We ran PET-OMat-S (machine-learned potential) on Hf4CoNi3Ge4 [No. 121] (-2% isotropic strain within the (001) plane) and found that its energy relative to the unstrained cell is 7.667 meV/atom and its mean in-plane stress, positive in tension is -3.992 GPa.
We ran MACE-MPA-0 (machine-learned potential) on hexagonal LiIO3 (under uniaxial strain of +1% in the [0001] direction) and found that its energy relative to the unstrained cell is 0.201 meV/atom and its uniaxial stress, positive in tension is 0.465 GPa.
When GaAl2As3 [No. 156] ((0001) plane strained biaxially by +3.6%, remaining dimensions unchanged) is calculated with DFT-PBEsol (remark: doubtful: two programs disagree under PBEsol), the energy relative to the unstrained cell is 30.19 meV/atom.
We ran PET-OMAD-S (machine-learned potential) on MoAs2 [C2/m] (+3.6% biaxial strain in the (001) plane) and found that its energy relative to the unstrained cell is 29.66 meV/atom and its mean in-plane stress, positive in tension is 7.546 GPa.
When MgGeN2 [R-3m] (+1% uniaxial strain along [1-100], other dimensions held) is calculated with TM, the energy relative to the unstrained cell is 1.187 meV/atom and the uniaxial stress, positive in tension is 4.548 GPa.
When PdCu8 [No. 139] (under uniaxial strain of +2.4% in the [001] direction) is calculated with GFN1-xTB (tight binding), the energy relative to the unstrained cell is 1.006 meV/atom and the uniaxial stress, positive in tension is 1.062 GPa.
We ran PET-OMat-S (machine-learned potential) on CuGaO2 [No. 33] (under uniaxial strain of -0.8% in the [001] direction) and found that its energy relative to the unstrained cell is 0.329 meV/atom and its uniaxial stress, positive in tension is -1.061 GPa.
We ran r2SCAN+D4 on delafossite LaCuO2 [No. 166] (-1.6% isotropic strain within the (10-10) plane) and found that its energy relative to the unstrained cell is 5.787 meV/atom and its mean in-plane stress, positive in tension is -3.271 GPa.
We ran DFT (r2SCAN) on InAlO3 [No. 161] (-3% isotropic strain within the (10-10) plane) and found that its energy relative to the unstrained cell is 20.34 meV/atom and its mean in-plane stress, positive in tension is -10.97 GPa.
We ran mBEEF on Ba2ZrS2Te2 [No. 139] (under uniaxial strain of -3% in the [001] direction) and found that its energy relative to the unstrained cell is 6.531 meV/atom and its uniaxial stress, positive in tension is -2.143 GPa.
We ran GFN1-xTB (tight binding) on Si3Ge7 [No. 119] (uniaxial [100] strain of +2.4%, laterally clamped) and found that its energy relative to the unstrained cell is 5.203 meV/atom and its uniaxial stress, positive in tension is 2.842 GPa.
We ran rigid-ion Morse (force field) on GeSiO4 [No. 113] (-0.8% isotropic strain within the (100) plane) and found that its energy relative to the unstrained cell is 2.087 meV/atom and its mean in-plane stress, positive in tension is -4.737 GPa.
We ran DFT-PBEsol on CrS [No. 194] (-1.2% isotropic strain within the (0001) plane) and found that its energy relative to the unstrained cell is 2.209 meV/atom and its mean in-plane stress, positive in tension is -1.986 GPa.
When In3NP2 [No. 156] (+0.8% isotropic strain within the (0001) plane) is calculated with SevenNet-l3i5 (machine-learned potential), the energy relative to the unstrained cell is 1.124 meV/atom and the mean in-plane stress, positive in tension is 1.000 GPa.
When Pb7STe6 [No. 12] (-0.5% isotropic strain within the (001) plane) is calculated with GFN1-xTB (tight binding), the energy relative to the unstrained cell is 0.581 meV/atom and the mean in-plane stress, positive in tension is -0.648 GPa.
We ran PET-OMAD-S (machine-learned potential) on Y4Pt3Ga [No. 25] (-2% isotropic strain within the (001) plane) and found that its energy relative to the unstrained cell is 6.473 meV/atom and its mean in-plane stress, positive in tension is -2.421 GPa.
When D03 Cu3Al (+0.75% isotropic strain within the (110) plane) is calculated with SevenNet-0 (machine-learned potential), the energy relative to the unstrained cell is 0.741 meV/atom and the mean in-plane stress, positive in tension is 1.263 GPa.
We ran DFT (LDA) on In3PAsSb [No. 6] ((001) plane strained biaxially by +2%, remaining dimensions unchanged) and found that its energy relative to the unstrained cell is 9.503 meV/atom and its mean in-plane stress, positive in tension is 2.526 GPa.
We ran sX-LDA on β-HgS [F-43m] (-2.4% uniaxial strain along [111]) and found that its energy relative to the unstrained cell is 4.583 meV/atom and its uniaxial stress, positive in tension is -1.620 GPa.
We ran hybrid DFT (HSE06) on AlGaTe2 [No. 129] ((001) plane strained biaxially by -1.5%, remaining dimensions unchanged) and found that its energy relative to the unstrained cell is 4.573 meV/atom and its mean in-plane stress, positive in tension is -2.261 GPa.
When Sc4Te3Se [No. 65] (under uniaxial strain of +2.4% in the [100] direction) is calculated with PET-MAD-S 1.6 (machine-learned potential), the energy relative to the unstrained cell is 2.961 meV/atom and the uniaxial stress, positive in tension is 1.675 GPa.
We ran HSE06+D3 on Ti2I5Br [Amm2] (+3% biaxial strain in the (001) plane, other dimensions held) (remark: doubtful: two programs disagree under rev-vdW-DF2) and found that its energy relative to the unstrained cell is 5.915 meV/atom.
When ZnGa2O4 spinel (under uniaxial strain of +0.8% in the [001] direction) is calculated with PET-OMAD-S (machine-learned potential), the energy relative to the unstrained cell is 0.303 meV/atom and the uniaxial stress, positive in tension is 1.170 GPa.
When Ga5Al3Se5S3 [P3m1] (+1.5% uniaxial strain along [1-100], other dimensions held) is calculated with r2SCAN+D3(BJ), the energy relative to the unstrained cell is 1.623 meV/atom and the uniaxial stress, positive in tension is 1.604 GPa.